With DFT (r2SCAN), we obtain for a Ga atom (bonded to 4 O; 3.04 Å from the defect) (the higher in shift of 2 such) at an O vacancy holding two H (charge 0; as two H on metals; the missing O was bonded to 3 Ga; nearest metals Ga at 1.8 Å, Ga at 2.1 Å, Ga at 2.2 Å, Ga at 3.1 Å and Zn at 3.4 Å) in amorphous Ga-Zn oxide (Ga:Zn = 5:1) (remark: not checked against measurements; a learned potential made the glass; with the core hole its sign may differ) an initial-state Ga 1s core-level shift (CLS) from the mean Ga binding energy in the defect-free film of 0.20 eV and a defect-induced initial-state shift in the Ga 1s binding energy of the same atom of 0.18 eV. With DFT (r2SCAN), we obtain for a Ga atom (bonded to 4 O; 3.22 Å from the defect) at an O vacancy holding one H (charge +1; as H on metal; the missing O was bonded to 1 In and 2 Ga; nearest metals Ga at 1.6 Å, In at 2.3 Å, Ga at 2.7 Å, Ga at 2.9 Å and Ga at 3.2 Å) in amorphous In-Ga mixed oxide with a molar In-to-Ga ratio of 1:5 (remark: not checked against measurements; a learned potential made the glass; includes a lasting rearrangement of the glass; without the cell's charged background, about 0.2 eV higher per unit of positive charge; with the core hole its sign may differ) an initial-state Ga 1s core-level shift (CLS) from the mean Ga binding energy in the defect-free film of 0.56 eV and a defect-induced initial-state shift in the Ga 1s binding energy of the same atom of 0.42 eV. With DFT (r2SCAN), we obtain for a Ga atom (bonded to 4 O; 3.79 Å from the defect) at an O vacancy holding two H (charge +2; as one H on metal and a hydroxyl; the missing O was bonded to 1 Ga and 3 Zn; nearest metals Ga at 1.7 Å, Zn at 2.1 Å, Zn at 2.1 Å, Zn at 2.3 Å and Zn at 3.4 Å) in amorphous Ga-Zn mixed oxide with a molar Ga-to-Zn ratio of 1:5 (remark: not checked against measurements; a learned potential made the glass; without the cell's charged background, about 0.2 eV higher per unit of positive charge; with the core hole its sign may differ) an initial-state Ga 1s core-level shift (CLS) from the mean Ga binding energy in the defect-free film of -0.12 eV and a defect-induced initial-state shift in the Ga 1s binding energy of the same atom of -0.04 eV. Calculations on a Ga atom (bonded to 6 O; 3.96 Å from the defect) at an O vacancy with one H 3.0 Å away (charge -1; as H on metal; the missing O was bonded to 3 Ga; the metals nearest to the vacant site are Ga at 1.0 Å, Ga at 1.8 Å, Ga at 2.5 Å, Ga at 3.0 Å and Ga at 3.2 Å) in amorphous Ga2O3 with DFT (r2SCAN) (remark: not checked against measurements; a learned potential made the glass; metals trap two of the electrons; includes a lasting rearrangement of the glass; without the cell's charged background, about 0.2 eV higher per unit of positive charge; with the core hole its sign may differ) yield an initial-state Ga 1s core-level shift (CLS) from the mean Ga binding energy in the defect-free film of -0.69 eV and a defect-induced initial-state shift in the Ga 1s binding energy of the same atom of -0.09 eV.